Calculated properties

Task: estimate the HSE result for a C-vacancy complex in diamond-cubic Ge in Fd-3m (at the measured lattice, charge -1, spin 1/2, about Cs symmetry, nucleus: Ge with 4 Ge at 2.44 to 2.45 Å, 6.43 Å from the atom with the most spin) (remark: sensitive to the k-mesh; the isotropic part lacks core polarization).
Answer: isotropic ⁷³Ge hyperfine coupling a -2.13 MHz and axial ⁷³Ge hyperfine coupling b (A∥ = a + 2b) -0.61 MHz

Task: estimate the HSE result for the complex formed by a substitutional Ge impurity at the Ga site and a substitutional N impurity at the O site in monoclinic Ga2O3 (charge +1, spin 1/2, on the Ga site with 4 O at a mean 1.84 Å and the O site with 3 Ga at a mean 1.87 Å, about C1 symmetry, nucleus: Ge with 3 O at 1.76 to 1.77 Å and 1 N at 1.83 Å, part of the defect, 1.83 Å from the atom with the most spin) (remark: the isotropic part lacks core polarization).
Answer: isotropic ⁷³Ge hyperfine coupling a 20.6 MHz and axial ⁷³Ge hyperfine coupling b (A∥ = a + 2b) 0.52 MHz

Q: What does PBEsol on HSE06 geometries give for the complex formed by a substitutional Al impurity at the Ge site and a substitutional F impurity at the O site in hexagonal GeO2 (charge -1, spin 1/2, about C1 symmetry, nucleus: Ge with 3 O at 1.79 Å, with the most spin) (remark: this charge is never the stable one; the isotropic part lacks core polarization)?
A: The isotropic ⁷³Ge hyperfine coupling a is -728 MHz and the axial ⁷³Ge hyperfine coupling b (A∥ = a + 2b) is -12.8 MHz.